First-principles data

β-Ga2O3, Si_{Ga}–Li_{Ga} pair, -1 charge state, on two gallium sites, the first with 4 oxygen neighbors at 1.84–1.87 Å, the second with 6 at 1.94–2.07 Å; r2SCAN meta-GGA; Bader charge on a single O atom at 2.8 Å from the defect centre: -1.50 e; Bader charge on a single O atom at 3.0 Å from the defect centre: -1.51 e; Bader charge on a single O atom at 3.1 Å from the defect centre: -1.31 e; Bader charge on a single O atom at 3.3 Å from the defect centre: -1.31 e; Bader charge on a single O atom at 3.7 Å from the defect centre: -1.31 e; partial charge q from Bader analysis of one Ga atom 4.0 Å away from the defect center, the lower in signed value of 2 types there: 1.91 e
hydroxylated monoclinic ZrO2(-111) slab carrying 4.5 bridging OH groups per square nanometer, band of the Hf-O stretch of OH bonded to Hf and Zr (mixed with the bend of OH bonded to Hf and Zr; Hf-O stretch of O bonded to Hf and two Zr; one mode per cell) at the reacting site after the step O-H* + HfCl4 → O-HfCl3* + HCl, computational cell 1.3 nm² in area; r2SCAN+rVV10 (remark: not checked against measurements; the product may have lower forms; less sure, as it couples to atoms that were held); surface-normal component of the infrared intensity per cell: 0.0 km/mol